B7NP6 (space group I-4m2) (-3.6% [001] uniaxial strain) was studied in PBEsol, where its energy difference ΔE with respect to the unstrained lattice equals 14.51 meV atom⁻¹ and its uniaxial stress (tension positive) equals -11.73 GPa.

MgS2Zn (space group R3m) ((0001)-plane biaxial strain: -3%) was studied in AM05, where its energy difference ΔE with respect to the unstrained lattice equals 15.69 meV atom⁻¹ and its mean in-plane stress σ_∥ (positive = tensile) equals -4.007 GPa.

Within r2SCAN, BiS2Sc (space group C2/c) (-2.4% [010] uniaxial strain) (remark: doubtful) is found to have an energy difference ΔE with respect to the unstrained lattice of 3.296 meV atom⁻¹.

AuInNiPd (space group Pmmm) (-3% (001) biaxial strain, out-of-plane dimension fixed) was studied in SevenNet-0 (machine-learned potential) (remark: doubtful: it relaxed to a cell whose proportions differ from the given one's by over 8%), where its energy difference ΔE with respect to the unstrained lattice equals 29.69 meV atom⁻¹ and its mean in-plane stress σ_∥ (positive = tensile) equals -10.89 GPa.

Within rSCAN, MgMoN2 (space group P63/mmc) ((10-10)-plane biaxial strain: -4.5%) is found to have an energy difference ΔE with respect to the unstrained lattice of 81.95 meV atom⁻¹ and a mean in-plane stress σ_∥ (positive = tensile) of -32.62 GPa.

Bi2GeO5 (space group Cmc21) ((001)-plane biaxial strain: +2%) was studied in r²SCAN+rVV10, where its energy difference ΔE with respect to the unstrained lattice equals 6.833 meV atom⁻¹ and its mean in-plane stress σ_∥ (positive = tensile) equals 3.666 GPa.

Within TM, NaO2Y (space group P63/mmc) (+1% [11-20] uniaxial strain) is found to have an energy difference ΔE with respect to the unstrained lattice of 0.647 meV atom⁻¹ and a uniaxial stress (tension positive) of 1.763 GPa.

Within PBEsol, Al3BP3As (space group Pmm2) (+1.5% biaxial strain in the (001) plane) is found to have an energy difference ΔE with respect to the unstrained lattice of 3.772 meV atom⁻¹ and a mean in-plane stress σ_∥ (positive = tensile) of 2.140 GPa.

GeRu2SiY (space group I4mm) ((001)-plane biaxial strain: +2%) was studied in HSE06, where its energy difference ΔE with respect to the unstrained lattice equals 13.18 meV atom⁻¹ and its mean in-plane stress σ_∥ (positive = tensile) equals 6.175 GPa.

Within PBEsol, Hg3STe3Zn (space group R3m) ((11-20)-plane biaxial strain: +2.4%) is found to have an energy difference ΔE with respect to the unstrained lattice of 7.593 meV atom⁻¹ and a mean in-plane stress σ_∥ (positive = tensile) of 1.701 GPa.

O2Sn (space group Pbca) ((001)-plane biaxial strain: +1.5%) was studied in PBEsol, where its energy difference ΔE with respect to the unstrained lattice equals 5.168 meV atom⁻¹ and its mean in-plane stress σ_∥ (positive = tensile) equals 4.372 GPa.

Within TM, InO4Rb2Tl (space group P2/m) ((010)-plane biaxial strain: -2%) is found to have an energy difference ΔE with respect to the unstrained lattice of 6.928 meV atom⁻¹ and a mean in-plane stress σ_∥ (positive = tensile) of -3.240 GPa.

Al7As2Sb5 (space group R3m) (+2% [11-20] uniaxial strain) was studied in PBEsol, where its energy difference ΔE with respect to the unstrained lattice equals 2.697 meV atom⁻¹ and its uniaxial stress (tension positive) equals 1.568 GPa.

GeO4Ti (space group I-4m2) ((001)-plane biaxial strain: -2%) was studied in PET-OMat-S (machine-learned potential), where its energy difference ΔE with respect to the unstrained lattice equals 7.528 meV atom⁻¹ and its mean in-plane stress σ_∥ (positive = tensile) equals -5.353 GPa.

Within PBEsol, As2BaGeO8 (space group C2/m) (-3% (001) biaxial strain, out-of-plane dimension fixed) is found to have an energy difference ΔE with respect to the unstrained lattice of 17.10 meV atom⁻¹ and a mean in-plane stress σ_∥ (positive = tensile) of -6.967 GPa.

Within r2SCAN, Ag2Ba2S2Se (space group C2/m) (+3% (001) biaxial strain, out-of-plane dimension fixed) is found to have an energy difference ΔE with respect to the unstrained lattice of 16.01 meV atom⁻¹ and a mean in-plane stress σ_∥ (positive = tensile) of 2.751 GPa.

C54 TiSi2 (space group Fddd) (+2.4% uniaxial strain along [001], other dimensions held) was studied in PET-OMat-S (machine-learned potential), where its energy difference ΔE with respect to the unstrained lattice equals 8.792 meV atom⁻¹ and its uniaxial stress (tension positive) equals 7.867 GPa.

Hg3Mg2Se3Te2 (space group R3m) (+3% (0001) biaxial strain, out-of-plane dimension fixed) was studied in r2SCAN, where its energy difference ΔE with respect to the unstrained lattice equals 16.62 meV atom⁻¹ and its mean in-plane stress σ_∥ (positive = tensile) equals 2.696 GPa.

Br2CsIn (space group R-3m) ((0001)-plane biaxial strain: +2.25%) was studied in PBEsol, where its energy difference ΔE with respect to the unstrained lattice equals 1.629 meV atom⁻¹ and its mean in-plane stress σ_∥ (positive = tensile) equals 0.286 GPa.

SSe3Zn4 (space group I-42m) (+1% [001] uniaxial strain) was studied in r2SCAN, where its energy difference ΔE with respect to the unstrained lattice equals 0.368 meV atom⁻¹ and its uniaxial stress (tension positive) equals 0.544 GPa.

CuLaMgP2 (space group P3m1) ((11-20)-plane biaxial strain: -2.4%) was studied in PET-MAD-S 1.6+D3(BJ) (machine-learned potential), where its energy difference ΔE with respect to the unstrained lattice equals 11.61 meV atom⁻¹ and its mean in-plane stress σ_∥ (positive = tensile) equals -3.993 GPa.

Within r²SCAN+rVV10, Sn3MgO4 (space group Amm2) (+3% shear strain between [010] and [100]) is found to have an energy difference ΔE with respect to the unstrained lattice of 4.463 meV atom⁻¹ and a shear stress τ of 2.792 GPa.

Bi2Na2O2SSe (space group P4mm) (+0.75% [001] uniaxial strain) was studied in PET-OMAD-S+D3(BJ) (machine-learned potential), where its energy difference ΔE with respect to the unstrained lattice equals 0.230 meV atom⁻¹ and its uniaxial stress (tension positive) equals 0.552 GPa.

SnGe4SSe4 (space group R3m) (-3% uniaxial strain along [0001], other dimensions held) was studied in LDA (remark: doubtful: it relaxed to a cell whose proportions differ from the given one's by over 8%), where its energy difference ΔE with respect to the unstrained lattice equals 4.776 meV atom⁻¹ and its uniaxial stress (tension positive) equals -2.380 GPa.

Within PET-MAD-S 1.6+D3(BJ) (machine-learned potential), MgO2Zn (space group I41/amd) ((001)-plane biaxial strain: -1.5%) is found to have an energy difference ΔE with respect to the unstrained lattice of 4.063 meV atom⁻¹ and a mean in-plane stress σ_∥ (positive = tensile) of -4.778 GPa.

AsB2P (space group I-42d) (+1.6% (100) biaxial strain, out-of-plane dimension fixed) was studied in PET-OMAD-S (machine-learned potential), where its energy difference ΔE with respect to the unstrained lattice equals 6.969 meV atom⁻¹ and its mean in-plane stress σ_∥ (positive = tensile) equals 5.319 GPa.

monoclinic Ga2O3 ((010)-plane biaxial strain: +3%) was studied in vdW-DF-cx, where its energy difference ΔE with respect to the unstrained lattice equals 18.93 meV atom⁻¹ and its mean in-plane stress σ_∥ (positive = tensile) equals 8.989 GPa.

Within PBEsol, Be2SSe (space group I-42d) (+0.8% [100] uniaxial strain) is found to have an energy difference ΔE with respect to the unstrained lattice of 0.327 meV atom⁻¹ and a uniaxial stress (tension positive) of 0.889 GPa.

InSn (space group P4/mmm) (+2% [100] uniaxial strain) was studied in LDA (remark: doubtful: the k-mesh, or the interpolation on it, may be too coarse), where its energy difference ΔE with respect to the unstrained lattice equals 2.674 meV atom⁻¹ and its uniaxial stress (tension positive) equals 1.498 GPa.

Within PBEsol, Al2NP (space group Cm) (-3% [100] uniaxial strain, lateral dimensions fixed) is found to have an energy difference ΔE with respect to the unstrained lattice of 10.48 meV atom⁻¹ and a uniaxial stress (tension positive) of -7.661 GPa.

HfMo2O8 (space group P-3m1) ((0001)-plane biaxial strain: -3.6%) was studied in rVV10, where its energy difference ΔE with respect to the unstrained lattice equals 14.69 meV atom⁻¹ and its mean in-plane stress σ_∥ (positive = tensile) equals -4.001 GPa.

Within r²SCAN+D3(BJ), InS3Si (space group P-31m) ((0001)-plane biaxial strain: -1%) is found to have an energy difference ΔE with respect to the unstrained lattice of 2.294 meV atom⁻¹ and a mean in-plane stress σ_∥ (positive = tensile) of -1.714 GPa.